First-principles data

Q: What does r2SCAN meta-GGA give for tetragonal LiBO2?
A: The mass per unit volume is 2.89 g/cc and the atomisation energy per atom is 5.89 eV atom⁻¹.
When LiBO2 (P21/c) is measured, the density is 2.18 g/cm³.

Q: What does GGA-PBE give for KTiI3 (space group Cmcm)?
A: The mass per unit volume is 3.99 g/cc, the energy relative to competing phases is 69 meV per atom and the atomisation energy per atom is 2.98 eV atom⁻¹.

Q: What does r2SCAN meta-GGA give for Al4Ba3 (space group I4/mmm)?
A: The mass per unit volume is 3.59 g/cc, the energy relative to competing phases is 78 meV per atom, the atomisation energy per atom is 3.14 eV atom⁻¹ and the N(EF) is 0.33 per eV per atom.

Task: estimate the rev-vdW-DF2 result for LiGeCl3 (space group P63).
Answer: mass per unit volume 2.67 g/cc and energy relative to competing phases 18 meV per atom